Computed values

Within PBEsol, a V_Al⁰ center in Zr2AlC MAX phase in P63/mmc, No. 194 (32-atom host supercell, chemical potentials taken from the elemental phases) is found to have a formation enthalpy of 2.59 eV.
Within PBE, Sb substituting for Sn in CdSnP2 in R3m (1 in 7) is found to have an average DOS within approximately ±0.4 eV of the Fermi level of 0.207 states/eV per atom.
A V_Te⁰ center (next to 6 Bi) in Pb2Bi2Te5 in P-3m1, No. 164 (36-atom host supercell, chemical potentials taken from the elemental phases) was studied in LDA (remark: doubtful: it includes the strain energy of another functional's geometry), where its formation enthalpy equals 2.07 eV.
NaLi5CdBr8 in Immm, No. 71 was studied in PBEsol, where its me* equals 0.36 m_e.
A neutral O vacancy (next to 1 Nb and 1 Ta) in TaNbO5 in Pmc21 (28-atom cell) was studied in PBE, where its average outward displacement of the defect's nearest neighbors equals 0.448 Å and its largest displacement magnitude among host-lattice atoms equals 0.471 Å.
The (100) facet of ordered W0.5Mo0.5GeSi in C2/m, No. 12 (16.0 Å thin film) was studied in PBEsol, where its surface energy γ equals 2.19 J m⁻².
A 2D form of Pt3SeS5 in R3, No. 146 (thickness of 2 layers) was studied in optB88-vdW (remark: doubtful), where its electron affinity χ equals 5.05 eV.
The (001) surface of WIrO4 in P21/c (7.8 Å film) was studied in r2SCAN, where its theoretical energy gap equals 0.00 eV.
Within PBE+D4, a 2D form of ordered In0.5Ga0.5S (remark: doubtful) is found to have an electron affinity χ of 4.40 eV.
Within PBE, the (0001) surface of Pt3PdBi8 in R-3 (11.7 Å film) is found to have an average DOS within approximately ±0.2 eV of the Fermi level of 0.537 states/eV per atom.
Within SevenNet-l3i5 (machine-learned potential), B4P3N in P63mc, No. 186 is found to have a bulk elastic modulus of 175 GPa.
Within LDA, the (100) facet of Al3P2As in Pmn21, No. 31 (7.9 Å thin film) is found to have an electron affinity χ of 4.47 eV.
Within LDA, a V_Rb⁰ center in ordered Cs0.5Rb0.5H in R-3m, No. 166 (28-atom host supercell, chemical potentials taken from the elemental phases) (remark: doubtful) is found to have a formation enthalpy of 2.86 eV.
The (110) facet of platinum in Fm-3m, No. 225 (6.9 Å thin film) was studied in RPBE+SOC (remark: doubtful: it includes the strain energy of another functional's geometry), where its surface energy γ equals 1.59 J m⁻². In experiments on Pt (Fm-3m), the mean surface energy is 2.28 J/m² (polycrystal).
Within PET-OMat-S (machine-learned potential), CrPtTe2 in P-3m1, No. 164 is found to have a formation enthalpy of -0.11 eV/atom.
The (010) facet of PtNiCu2 in Cm, No. 8 (5.3 Å thin film) was studied in BLYP (remark: doubtful: it includes the strain energy of another functional's geometry), where its surface energy γ equals 1.52 J m⁻².
Within PBE, a neutral P vacancy in zinc-blende AlP in F-43m (54-atom cell, P-rich) (remark: doubtful) is found to have a formation enthalpy of 4.10 eV.
The (110) facet of ordered Sc0.5Al0.5N in P4/mmm, No. 123 (6.5 Å thin film) was studied in HSE06, where its electron affinity χ equals 2.02 eV.
Within PBEsol, the (11-20) facet of ferroelectric lithium metaniobate (7.7 Å thin film) is found to have a mean NN distance of 1.877 Å, a distance between the top and bottom atomic planes of the slab of 7.946 Å and a min. internuclear distance of 1.758 Å.
testibiopalladite (PdSbTe) was studied in PBE, where its formation enthalpy equals -0.37 eV/atom.
Within PBEsol, ilmenite cadmium metastannate in R-3, No. 148 is found to have a bulk elastic modulus of 132 GPa. Measurements on CdSnO3 (phase not stated) find a bulk modulus of 185 GPa.
GaBAl6N8 in F-43m, No. 216 was studied in PET-OMat-S (machine-learned potential), where its modulus of rigidity (Hill average) equals 130.8 GPa, its E_VRH equals 321.7 GPa, its maximum zone-centre vibrational frequency of the computational cell equals 762.6 1/cm and its energy of mixing ΔE_mix (reference states: GaAl3N4 and BAl3N4, both in space group P-43m) equals 39.93 meV/atom.
The (100) facet of RuCoSi2 in P21, No. 4 (9.1 Å thin film) was studied in PBEsol, where its surface energy γ equals 2.67 J m⁻².
Fe substituting for Ga in GaAlNP in P3m1 (1 in 9) was studied in PBEsol, where its a-axis length equals 3.483 Å, its lattice constant c equals 5.828 Å, its average distance from the dopant site to its 4 nearest neighbors equals 2.168 Å and its change in average atomic volume equals -0.822 %.